DFT results

zinc-blende ZnSe, Pb-for-Zn substitution, net charge +2 e | DFT-r2SCAN | average Bader charge of 4 Se atoms 2.7 Å from the defect center -0.66 e | average Bader charge of 11 Zn atoms 4.1 Å from the defect center 0.80 e